DFT results

Q: What does DFT-PBEsol give for LiAgUF$_8$ (lithium silver uranium fluoride) in I-4m2 (remark: doubtful: the cell and its end members may not have kept one structure)?
A: The energy of mixing ΔE$_{mix}$ (reference states: Ag$_2$UF$_8$ and Li$_2$UF$_8$, both in space group I4/mmm) is 17.85 meV per atom.